First-principles data

Ag5BiS4 (Immm, no. 71) | r²SCAN | band centre from the valence band top (filled shells, S 3p) -3.40 eV